Computed values

| Formula | Space group | Method | Remark | Result |
|---|---|---|---|---|
| InGaF4 | Cmcm | r2SCAN | has imaginary modes | most imaginary phonon frequency -77 cm-1; highest phonon frequency 621 cm-1; highest longitudinal phonon frequency at gamma 597 cm-1 |
| Ba2NbO3N | Cmcm, No. 63 | r2SCAN | has imaginary modes | most imaginary phonon frequency -192 cm-1; highest phonon frequency 918 cm-1; highest longitudinal phonon frequency at gamma 918 cm-1 |
| ordered InSe0.75S0.25 | Pmn2_1, No. 31 | r2SCAN+rVV10 | has imaginary modes | most imaginary phonon frequency -14 cm-1; highest phonon frequency 324 cm-1; highest longitudinal phonon frequency at gamma 323 cm-1 |
| CaSnO3 (calcium tin oxide) | R-3c, No. 167 | r2SCAN | has imaginary modes | most imaginary phonon frequency -108 cm-1; highest phonon frequency 758 cm-1 |
| YAg2F6 | C2/m, No. 12 | r2SCAN | has imaginary modes | most imaginary phonon frequency -31 cm-1; highest phonon frequency 446 cm-1 |
| VPS4 | C2/m, No. 12 | r2SCAN+rVV10 | has imaginary modes | most imaginary phonon frequency -126 cm-1; highest phonon frequency 598 cm-1; highest longitudinal phonon frequency at gamma 598 cm-1 |
| Y(NH3)(BH4)3 | Cmc21 | r2SCAN+rVV10 | has imaginary modes | most imaginary phonon frequency -77 cm-1; highest phonon frequency 3531 cm-1; highest longitudinal phonon frequency at gamma 3531 cm-1 |
| SrNiO3 (strontium nickelate) | P6_3mc, No. 186 | r2SCAN+U | has imaginary modes | most imaginary phonon frequency -38 cm-1; highest phonon frequency 692 cm-1; highest longitudinal phonon frequency at gamma 686 cm-1 |
| Ba3IrO6 | C2/m, No. 12 | r2SCAN | has imaginary modes | most imaginary phonon frequency -20 cm-1; highest phonon frequency 723 cm-1 |
| Sr2InTaO6 | I4/m, No. 87 | r2SCAN | has imaginary modes | most imaginary phonon frequency -72 cm-1; highest phonon frequency 831 cm-1 |
| Ba3PtO5 | P4/mbm, No. 127 | r2SCAN | has imaginary modes | most imaginary phonon frequency -236 cm-1 |
| D03 triiron aluminide | - | r2SCAN | has imaginary modes | most imaginary phonon frequency -51 cm-1; highest phonon frequency 367 cm-1 |
| BaSrHf2O6 | I-42m | r2SCAN | has imaginary modes | most imaginary phonon frequency -35 cm-1; highest phonon frequency 818 cm-1 |
| Sr6Si2NF | Fm-3m, No. 225 | r2SCAN+rVV10 | has imaginary modes | most imaginary phonon frequency -48 cm-1 |
| MgFeSnO4 | Imma, No. 74 | r2SCAN+U | has imaginary modes | most imaginary phonon frequency -273 cm-1; highest phonon frequency 668 cm-1; highest longitudinal phonon frequency at gamma 668 cm-1 |
| AgCoF4 | Cmmm, No. 65 | r2SCAN+U | has imaginary modes | most imaginary phonon frequency -20 cm-1; highest phonon frequency 598 cm-1; highest longitudinal phonon frequency at gamma 591 cm-1 |
| RbTa(PO4)2 | C2/m, No. 12 | r2SCAN | has imaginary modes | most imaginary phonon frequency -30 cm-1; highest phonon frequency 1296 cm-1 |
| CaYCuSe2S | Cmcm | r2SCAN | has imaginary modes | most imaginary phonon frequency -16 cm-1; highest phonon frequency 289 cm-1; highest longitudinal phonon frequency at gamma 289 cm-1 |
| La2MnInSe5 | Cmc21 | r2SCAN+rVV10 | has imaginary modes | most imaginary phonon frequency -36 cm-1 |
| Ca3(BO3)2 (tricalcium diborate) | P-1, No. 2 | r2SCAN | has imaginary modes | most imaginary phonon frequency -55 cm-1; highest phonon frequency 1419 cm-1; highest longitudinal phonon frequency at gamma 1419 cm-1 |
| Tl2PbBe2F8 | R-3m | r2SCAN+rVV10 | has imaginary modes | most imaginary phonon frequency -46 cm-1; highest phonon frequency 879 cm-1; highest longitudinal phonon frequency at gamma 879 cm-1 |
| Pb4Fe3O8Br | P4/mmm, No. 123 | r2SCAN+U | has imaginary modes | most imaginary phonon frequency -187 cm-1; highest phonon frequency 727 cm-1 |
| BaBeSiO4 | Cm, No. 8 | r2SCAN | has imaginary modes | most imaginary phonon frequency -28 cm-1; highest phonon frequency 1064 cm-1; highest longitudinal phonon frequency at gamma 1064 cm-1 |
| Ba3InB9O18 | P63/m | r2SCAN | has imaginary modes | most imaginary phonon frequency -34 cm-1; highest phonon frequency 1549 cm-1 |
| SrAg2O2 | I4_1/amd, No. 141 | r2SCAN | has imaginary modes | most imaginary phonon frequency -86 cm-1; highest phonon frequency 596 cm-1; highest longitudinal phonon frequency at gamma 596 cm-1 |
| Nb2NiSe2S4 | C2/m, No. 12 | r2SCAN+rVV10 | has imaginary modes | most imaginary phonon frequency -22 cm-1 |
| SnTa2O6 | C2/m, No. 12 | r2SCAN | has imaginary modes | most imaginary phonon frequency -160 cm-1; highest phonon frequency 858 cm-1; highest longitudinal phonon frequency at gamma 841 cm-1 |
| Hf2Pd2In | P4/mbm, No. 127 | r2SCAN | has imaginary modes | most imaginary phonon frequency -52 cm-1; highest phonon frequency 209 cm-1 |
| Na5Co3F14 | P2_1/c, No. 14 | r2SCAN+U | has imaginary modes | most imaginary phonon frequency -34 cm-1; highest phonon frequency 626 cm-1; highest longitudinal phonon frequency at gamma 626 cm-1 |
| NaBa2ReO6 | Fm-3m | r2SCAN | has imaginary modes | most imaginary phonon frequency -54 cm-1; highest phonon frequency 837 cm-1 |
| TlSO3Cl | R-3m, No. 166 | r2SCAN | has imaginary modes | most imaginary phonon frequency -34 cm-1; highest phonon frequency 1299 cm-1; highest longitudinal phonon frequency at gamma 1299 cm-1 |
| Mn2AsO6 | P321, No. 150 | r2SCAN+U | has imaginary modes | most imaginary phonon frequency -36 cm-1 |